First-principles data

Calculations on Br⁻ production by DEA to gas-phase ZrOBr with ZrO as the neutral fragment with ωB97M-V//ωB97X-D3(BJ) (remark: not checked against measurements; a ground state's spin is unsure; spin-contaminated) yield a thermochemical threshold energy at 0 K of 0.86 eV. Calculations on a 3-atom Ru cluster on the bare (001) surface of tetragonal, β-Mo2N-type W2N with DFT-PBEsol (remark: the surface is metastable, as it has a lower form; the same calculation in r2SCAN+rVV10 missed its lab check; reactions weren't searched for, so a lower one may exist) yield an energy of a form that breaks surface bonds, relative to the lowest intact form of -2.76 eV. With rev-vdW-DF2, we obtain for C2H2 adsorbed on the Al-terminated θ-CuAl2(001) surface (remark: this method missed its lab check) an adsorption energy (negative if bound) of -2.22 eV and a formation energy (against CH4(g) and H2(g)) of 2.28 eV. Calculations on P42/nmc-phase Hf0.5Zr0.5O2 whose cation sites are 6.25% Al and whose O sites are 1.56% vacant, the vacancies compensating the dopant (epitaxially strained to the (111) plane of the polar phase at +2% biaxial strain, in its own lowest-energy orientation, single Hf15Zr15Al2O63 SQS) with DFT (r2SCAN) (remark: not checked against measurements; the tetragonal cell is distorted, and is tetragonal only on average) yield a shortest edge of the pseudocubic cell of 5.084 Å, a middle edge of the pseudocubic cell of 5.093 Å and a longest edge of the pseudocubic cell of 5.236 Å. With hybrid DFT (HSE06), we obtain for Ni at a substitutional site in cubic diamond (C) (remark: this method missed its lab check on levels) a zero phonon line (electron capture at charge +1) of 3.79 eV, a relaxation energy (electron capture at charge +1) of 0.32 eV, a mean phonon energy (electron capture at charge +1) of 85 meV, a lower bound on the Huang Rhys factor (electron capture at charge +1) of 3.8, a classical barrier to nonradiative capture (electron capture at charge +1) of 9.34 eV and an emission peak if radiative (electron capture at charge +1) of 3.47 eV. With r²SCAN+rVV10//rev-vdW-DF2, we obtain for the dissociation of adsorbed HCO into adsorbed CO and H on Ru(10-15) (remark: not checked against measurements) a reaction energy (each species adsorbed separately) of -0.74 eV. Calculations on the reaction 9/2 Mo(s) + CH3CH2I(g) → 2 Mo2C(s) + 1/2 MoI2(s) + 5/2 H2(g) with rev-vdW-DF2 (remark: not checked against measurements) yield an electronic reaction energy of -1.21 eV, a reaction free energy with each gas at 1 bar (200 °C) of -2.32 eV, a reaction free energy with each gas at 1 bar (300 °C) of -2.45 eV and a reaction free energy with each gas at 1 bar (400 °C) of -2.58 eV. With transition-state theory on optB88-vdW//r²SCAN+rVV10, we obtain for the reaction O-H* + Ru(acac)3 → O-Ru(acac)2* + Hacac (Ru(acac)3 = tris(acetylacetonato)ruthenium) at a full inhibitor layer of (dimethylamino)trimethylsilane (bound by SiMe3(NMe2) + H* → SiC3H9* + C2H7N; 0.7 per nm²) on methyl-terminated amorphous SiO2 with residual OH (2.8 Si-CH3 and 1.4 OH per nm²), a model of SiOCH (1.45 nm² supercell, gas pressure 10 Pa) (remark: not checked against measurements; an unconfirmed saddle; crowded by its periodic images; one patch of a glass that a learned potential made; the slab may have a lower form; with estimated vibrations) a Arrhenius activation energy of the reaction from the adsorbed state (250 °C) of 1.62 eV and a log10 of the rate constant of the reaction from the adsorbed state in s⁻¹ (250 °C) of -5.3. Calculations on a Ga atom (with a share of the trapped electrons; neighbours O at 1.92, 1.93 and 1.96 Å; nearest metal Zn at 2.49 Å; 1.6 Å from the defect) at an O vacancy holding one H (charge -1; as H on metal; the missing O was bonded to 2 Ga and 1 Zn; nearest metals Ga at 1.6 Å, Zn at 1.6 Å, Ga at 1.9 Å, Zn at 3.6 Å and Ga at 3.8 Å) in amorphous InGaZnO4 with HSE06 on r²SCAN geometries (remark: such values missed their lab check; a learned potential made the glass; metals trap two of the electrons, and in HSE06 such forms are almost never as stable as charge +1; includes a lasting rearrangement of the glass) yield a quadrupole coupling C_Q of ⁷¹Ga of 27.6 MHz and a field-gradient asymmetry η of 0.71. Calculations on the etch step (*N)2(*NH)Hf(NH2) + HF(g) + H2O(g) → (*N)2(*NH)HfF + H2O(g) + NH3(g) (HF replacing NH2, with H2O as the proton's relay; Hf in place of the reacting Si atom; the site also has a dative bond to *NH) on β-Si3N4(0001) with 6.0 NH2 and 6.0 NH per nm² (1.50 nm² cell) with r²SCAN+rVV10 (remark: not checked against measurements) yield a reaction energy (from the separated reactants to the separated products) of -1.38 eV, a reaction energy (from the separated reactants to the adsorbed products, before desorption) of -2.34 eV and a desorption energy of both gaseous products of 0.96 eV. Calculations on a free-standing (011) film of 8 cation layers cut from polar orthorhombic (Pca21) HfO2 (polar axis c, bare, faces named by its polarization as cut) with HSE06 on r²SCAN+rVV10 geometries (remark: not checked against measurements) yield an energy of the crystal that it was cut from relative to the bulk monoclinic (P21/c) phase of 72.4 meV per cation. Calculations on a Si monovacancy neighboring P at the Si position in 4H-SiC (4H polytype, charge -2, spin 1/2, on the hexagonal site of Si and the quasi-cubic site of Si, about C1 symmetry, nucleus: P with 4 C at 1.70 to 1.85 Å, part of the defect, 3.73 Å from the atom with the most spin) with r²SCAN on HSE06 geometries yield a net spin on the atom (in its Voronoi cell) of 0.000 electrons. With PBE0-D3(BJ)//ωB97X-D3(BJ), we obtain for an intermediate formed when H2 oxidatively adds to RhCl(CO)2 in the gas phase to afford RhH2Cl(CO)2 (spin multiplicity 1, containing both the breaking and the forming bonds) (remark: not checked against measurements) an enthalpy at 298 K relative to the separated reactants of -42.6 kJ/mol. Calculations on loss of one Cl atom from adsorbed SiCl2F to the surface, forming SiClF* and Cl*, on Si-terminated TiSi2 (C54) (111) with harmonic transition-state theory on RPBE//rev-vdW-DF2 (remark: the saddle has no imaginary mode on a rigid slab) yield a log10 of the forward rate constant in s⁻¹ (200 °C) of 11.2, a log10 of the forward rate constant in s⁻¹ (300 °C) of 11.4, a log10 of the forward rate constant in s⁻¹ (400 °C) of 11.6 and a log10 of the backward rate constant in s⁻¹ (300 °C, per site at unit coverages) of 12.4. Calculations on bis(tert-butylimido)bis(dimethylamido)molybdenum adsorbed on a full inhibitor layer of 3-hexyne (bound by hexyne → C6H9* + ½ H2; 3.3 per nm²), less one molecule per cell, on bare (110) face of molybdenum (surface cell area 1.54 nm²) with optB88-vdW//r²SCAN+rVV10 (remark: not checked against measurements) yield a molecular adsorption energy (negative if bound) of -1.17 eV. With DFT (r2SCAN), we obtain for an O atom (bonded to 4 In; 2.68 Å from the defect) at interstitial H (charge -1; as H on metal; nearest metals Ga at 1.6 Å, In at 1.8 Å, Ga at 3.3 Å, In at 3.3 Å and In at 3.5 Å) in amorphous In-Ga oxide (In:Ga = 1:1) (remark: not checked against measurements; a learned potential made the glass; usually not the lowest form at this charge; includes a lasting rearrangement of the glass; without the cell's charged background, about 0.2 eV higher per unit of positive charge; with the core hole its sign may differ) an initial-state O 1s binding-energy shift (relative to its element's mean in the defect-free film) of -0.20 eV and an initial-state O 1s binding-energy shift (relative to the same atom without the defect) of -0.41 eV. Calculations on the reaction CH3N(CH2)CH3* + O* → CH3N(CH)CH3* + OH* on W(110) with optB88-vdW//rev-vdW-DF2 (remark: not checked against measurements) yield a reaction energy (each species adsorbed separately) of 0.84 eV. Calculations on B19 WIr (Pmma) (r2SCAN structure, axes b < a < c) with LAK + Boltzmann transport with a constant relaxation time (remark: the same calculation in r2SCAN missed its lab check on Hall coefficients for a constant mean free path) yield an ordinary weak-field Hall coefficient at 295 K (negative if electron-like) (field along a) of 2.19 ×10⁻¹⁰ m³/C, an ordinary weak-field Hall coefficient at 295 K (negative if electron-like) (field along b) of 2.63 ×10⁻¹⁰ m³/C, an ordinary weak-field Hall coefficient at 295 K (negative if electron-like) (field along c) of 1.07 ×10⁻¹⁰ m³/C and an ordinary weak-field Hall coefficient at 295 K (negative if electron-like) (averaged over directions) of 1.96 ×10⁻¹⁰ m³/C. Calculations on the combined attack of HF and H3O⁺ on a Si(OH)3-OSi(OH)3 cluster representing SiO2 with Si–O bond rupture in aqueous medium (explicit solvation by 3 extra waters, 1 molar etchant in preassociated form, associative channel) with ωB97M-V/SMD//B3LYP-D4 (remark: this method missed its lab check) yield a Gibbs energy barrier at 25 °C (largest rise from the reactants or any minimum reached first) of 58.0 kJ/mol and a log10 of the Eyring rate per bond in s⁻¹ (25 °C, 1 mol/L of preassociated etchant) of 2.6. Calculations on the transition state of the gas-phase ligand exchange Mo(CH2CHCH2)Cp(CO)2 + Zn(C2H5)2 → Mo(C2H5)Cp(CO)2 + Zn(CH2CHCH2)(C2H5) (singlet path, step 2 of 2) with ωB97X-D3(BJ) yield a Mo-C distance (bond that the reaction breaks) of 2.50 Å, a Mo-C Mayer bond order (bond that the reaction breaks) of 0.73, a Zn-C distance (bond that the reaction breaks) of 2.44 Å, a Zn-C Mayer bond order (bond that the reaction breaks) of 0.22, a Mo-C distance (bond that the reaction forms) of 2.36 Å and a Mo-C Mayer bond order (bond that the reaction forms) of 0.72. Calculations on the CH3CH2CH/Ni(111) adsorption system with rev-vdW-DF2 yield a shortest bond from adsorbate C to surface Ni of 1.91 Å, a shortest bond from adsorbate H to surface Ni of 1.65 Å, a longest C-H bond length within the adsorbate of 1.20 Å and a longest C-C bond length within the adsorbate of 1.53 Å. Calculations on diamond (Fd-3m) with N_C defects at a concentration of 1.4×10²¹ cm⁻³ (site fraction 0.781%) (neutral dopants in a periodic supercell, lattice constants fixed at the undoped r2SCAN values, 3m site symmetry, without SOC) with DFT (r2SCAN) (remark: not checked against measurements; one dopant per cell can't show mixed charge states) yield a number of free carriers per dopant in the host's bands of 0.00. Calculations on the CuCl/Cu(111) adsorption system with detailed balance with unit sticking on r²SCAN+rVV10//rev-vdW-DF2 (remark: the same calculation in rev-vdW-DF2 missed its lab check on binding energies) yield a log10 of the desorption rate constant in s⁻¹ (200 °C) of -14.9, a log10 of the desorption rate constant in s⁻¹ (300 °C) of -9.6 and a log10 of the desorption rate constant in s⁻¹ (400 °C) of -5.9. With r²SCAN+rVV10//rev-vdW-DF2, we obtain for the reaction Al(CH3)2F* → Al(CH3)2* + F* on Al/Ir-terminated IrAl(110) (remark: the same calculation in rev-vdW-DF2 missed its lab check) an activation barrier from the adsorbed reactant of 1.17 eV and an energy of the transition state relative to the gas-phase reactant of -1.24 eV. Calculations on an O atom (bonded to 3 In and 1 Ga at 1.88 to 2.45 Å) in amorphous In-Ga-Zn oxide (In:Ga:Zn = 2:1:1) (defect-free, quenched sample 3) with DFT (r2SCAN) (remark: such values missed their lab check; a learned potential made the glass) yield a quadrupole coupling C_Q of ¹⁷O of 2.68 MHz and a field-gradient asymmetry η of 0.84. Calculations on the AlCl3⁻ + PH3 channel of dissociative attachment to AlCl3(PH3) in the gas phase with ωB97M-V//ωB97X-D3(BJ) (remark: not checked against measurements) yield a thermochemical threshold energy at 0 K of -0.51 eV. With PBEsol (partly with r²SCAN force constants) + T-matrix and Boltzmann transport, we obtain for P at a substitutional site in diamond-cubic Ge (charge state +1, free-carrier scattering neglected) (remark: the same calculation in r2SCAN missed its lab check on dopants that give free carriers; the host's gap nearly or wholly closes in this functional) a lattice thermal conductivity at 300 K (1e17 defects/cm³) of 49.9 W/(m K), a lattice thermal conductivity at 300 K (1e18 defects/cm³) of 49.8 W/(m K), a lattice thermal conductivity at 300 K (1e19 defects/cm³) of 49.2 W/(m K), a lattice thermal conductivity at 300 K (1e20 defects/cm³) of 44.4 W/(m K) and a lattice thermal conductivity at 300 K (1e21 defects/cm³) of 30.1 W/(m K). Calculations on the ligand transfer F* + SiCl4 → Cl* + SiFCl3, which hands Cl to the added Al atom (originally bonded to 5 F; already with 2 Cl in place of as many F) on α-AlF3(01-12) with one extra AlF3 formula unit (1.92 nm² supercell) with transition-state theory on HSE06-D3(BJ)//r²SCAN+rVV10 (remark: r2SCAN+rVV10 missed its lab check on barriers; a higher saddle may lie on the way; the barrier may be largely the molecule's release from another site; the products lie above the transition state) yield a log10 of the rate of crossing the barrier in s⁻¹ (from the gas at 1 Torr, per free site, 150 °C) of -1.2, a log10 of the rate of crossing the barrier in s⁻¹ (from the gas at 1 Torr, per free site, 250 °C) of -0.8, a log10 of the rate of crossing the barrier in s⁻¹ (from the gas at 1 Torr, per free site, 350 °C) of -0.4, a log10 of the rate constant of crossing the barrier in s⁻¹ (from the adsorbed state, 150 °C) of 3.2, a log10 of the rate constant of crossing the barrier in s⁻¹ (from the adsorbed state, 250 °C) of 5.0 and a log10 of the rate constant of crossing the barrier in s⁻¹ (from the adsorbed state, 350 °C) of 6.2. With RPBE//r²SCAN+rVV10, we obtain for the etch step H2O2(g) → OH (on the site's neighbour Si) + OH (on the site's own Si), with the surface's Si-Si parted (the first reaction of H2O2 near the Si-O back bond of (*O)2(*SiH)SiH; O inserted in two of its back bonds) on H-terminated Si(100)-(2×1) (one H per dimer atom) (cell area 1.18 nm²) (remark: not checked against measurements) an adsorption energy before reaction (negative if bound) of 0.16 eV and a reaction energy (from the separated reactants to the product) of -5.09 eV. Calculations on the gas-phase dissociative electron attachment e⁻ + Ta(NtBu)Cl3 → Ta(NtBu)Cl2 + Cl⁻ with ωB97M-V//ωB97X-D3(BJ) (remark: not checked against measurements) yield a thermochemical threshold energy at 0 K of 1.30 eV. Calculations on hexagonal YPdAl (P-62m) (r2SCAN structure) with LAK + Boltzmann transport with a constant relaxation time (remark: the same calculation in r2SCAN missed its lab check on Hall coefficients for a constant mean free path; may not be converged; so anisotropic that a polycrystal's value can lie far from the mean) yield an ordinary weak-field Hall coefficient at 295 K (negative if electron-like) (field along a) of 1.97 ×10⁻¹⁰ m³/C, an ordinary weak-field Hall coefficient at 295 K (negative if electron-like) (field along c) of 0.179 ×10⁻¹⁰ m³/C and an ordinary weak-field Hall coefficient at 295 K (negative if electron-like) (averaged over directions) of 1.38 ×10⁻¹⁰ m³/C. Calculations on the reactant complex (RC) for the abstraction WF6(g) + SiCl3(g) → WF5(g) + SiCl3F(g) (multiplicity = 2) with ωB97X-D3(BJ) yield an entropy at 298 K and 1 bar relative to the separated reactants of -120.4 J/(mol K), a total Hirshfeld charge on the first reactant's atoms of 0.00 e and a net spin population on the first reactant's atoms of 0.01.